Calculations on a surface Ru atom (bonded to 6 Al and 4 Ru, and to 2 C of the adsorbate; 0.1 Å above the adsorbate-free surface's top heavy atom) beside intact adsorbed acetylacetone (enol) on clean RuAl(110) (surface concentration Γ = 1.00 nm⁻²) with PBEsol ΔSCF on r2SCAN+rVV10 geometries (remark: its lab check passed, but had no case like this) yield a core-level Ru 3d5/2 binding-energy shift (relative to the substrate's own line) of 0.20 eV.